crystal  symmetry  system  functional  result
Cd₃Mg₂Se₂Te₄Zn  No. 5  -  PET-OMat-S (machine-learned potential)  V/N 32.1 A^3/atom
PSc₂  No. 129  at the lattice parameters of Sc₂As  r2SCAN  average nearest-neighbor distance ⟨dNN⟩ 2.776 angstrom; P-site bond length averaged over the 9 nearest neighbours 2.861 angstrom
Br₄K₂Te  No. 139  -  r2SCAN  volumetric mass density 3.443 g/cc; average nearest-neighbor distance ⟨dNN⟩ 2.964 angstrom; a-axis length 7.724 angstrom; lattice constant c 8.495 angstrom; mean first-shell distance at the Br site 2.766 angstrom
L12 HfPt₃  -  -  r2SCAN  a-axis length 4.007 angstrom; volumetric mass density 19.71 g/cc; average nearest-neighbor distance ⟨dNN⟩ 2.833 angstrom; shortest Hf–X distance (X in the first shell) 2.833 angstrom; distance from Hf to its farthest first-shell neighbor 2.833 angstrom